formula; case; functional; remark; energy relative to the polar form [meV per 8-atom cell]
NbOI2-structured NbOI2 in the monolayer limit; at +2% strain along the metal-oxygen chain axis with the other axis held, in a form with no polar shift, on the polar form's lattice; r2SCAN meta-GGA; not checked against measurements; 193.88
monolayer of NbOCl2 isostructural with NbOI2; at +2% strain along the metal-oxygen chain axis with the other axis held, in a form with no polar shift, on the polar form's lattice; DFT-LDA; not checked against measurements; 68.17
monolayer of NbOBr2 isostructural with NbOI2; ε_biaxial = +1%, nonpolar geometry using the polar state's lattice vectors; r2SCAN meta-GGA; not checked against measurements; 104.97